Calculated properties

Q: What does HSE06 give for NaReO4 (space group I41/a)?
A: The net magnetic moment is 0.00 μB per atom.

Q: What does r²SCAN give for elpasolite CeCs<sub>2</sub>F<sub>6</sub>K?
A: The density is 4.13 g/cm³ and the cohesive energy is 4.67 eV/atom.

Q: What does HSE06 give for CaGeLi<sub>2</sub> (space group No. 186)?
A: The formation energy is -0.47 eV per atom.

Q: What does r2SCAN+D3 give for Ca(OH)<sub>2</sub>·H<sub>2</sub>O (space group No. 6)?
A: The volume is 8.5 Å³ per atom.